Crystal, Symmetry, Functional, Shear modulus of elasticity [GPa], Modulus of elasticity in tension [GPa]
cubic Sc2HgS4, "Fd-3m, No. 227", r²SCAN+rVV10, 25, 67